thortveitite-type scandium disilicate, P = 10 GPa by PBEsol → electron effective mass 1.86 m_e